Calculated properties

surface-bound CH3O on the (211) facet of rhodium, cell cross-section 1.07 nm^2 | RPBE//rev-vdW-DF2 | E_f/adsorbate (mean) at 0.9 per nm², gas references CH4, H2O and H2 1.11 eV | E_f/adsorbate (mean) at 3.7 per nm², gas references CH4, H2O and H2 1.28 eV | E_f/adsorbate (mean) at 5.6 per nm², gas references CH4, H2O and H2 1.52 eV | E_f/adsorbate (mean) at 7.5 per nm², gas references CH4, H2O and H2 1.72 eV | E_f/adsorbate (mean) at 8.4 per nm², gas references CH4, H2O and H2 1.81 eV | E_f/adsorbate (mean) at 9.4 per nm², gas references CH4, H2O and H2 1.97 eV
(110) facet of IrAl, Al/Ir-terminated, with adsorbed NH, cell cross-section 1.02 nm^2 | rev-vdW-DF2 (remark: not checked against measurements; the surface itself rearranges) | ΔE_f per adsorbate at 9.8 nm^-2 vs. NH3(g) and H2(g), mean -0.04 eV | ΔE_f per adsorbate at 11.7 nm^-2 vs. NH3(g) and H2(g), mean 0.13 eV | ΔE_f per adsorbate at 12.7 nm^-2 vs. NH3(g) and H2(g), mean 0.23 eV | ΔE_f per adsorbate at 13.7 nm^-2 vs. NH3(g) and H2(g), mean 0.35 eV
adlayer of I* on ScSi(010) (Sc/Si termination, c < a < b), cell cross-section 1.16 nm^2 | rev-vdW-DF2 (remark: not checked against measurements; the program warned about an electronic state) | integral formation energy per adsorbate at 0.9 nm⁻², referred to gaseous I2 -2.73 eV | integral formation energy per adsorbate at 1.7 nm⁻², referred to gaseous I2 -2.69 eV | integral formation energy per adsorbate at 2.6 nm⁻², referred to gaseous I2 -2.64 eV | integral formation energy per adsorbate at 3.4 nm⁻², referred to gaseous I2 -2.61 eV | integral formation energy per adsorbate at 4.3 nm⁻², referred to gaseous I2 -2.52 eV | integral formation energy per adsorbate at 5.2 nm⁻², referred to gaseous I2 -2.44 eV
an adlayer of atomic Al on Ru(10-11), 0.93 nm² cell | RPBE//rev-vdW-DF2 (remark: not checked against measurements) | E_form per adsorbate (mean, 1.1 nm⁻², μ_Al = bulk Al) -1.19 eV | E_form per adsorbate (mean, 4.3 nm⁻², μ_Al = bulk Al) -1.22 eV | E_form per adsorbate (mean, 7.6 nm⁻², μ_Al = bulk Al) -1.22 eV | E_form per adsorbate (mean, 9.7 nm⁻², μ_Al = bulk Al) -1.14 eV | E_form per adsorbate (mean, 11.9 nm⁻², μ_Al = bulk Al) -1.10 eV | E_form per adsorbate (mean, 15.1 nm⁻², μ_Al = bulk Al) -1.02 eV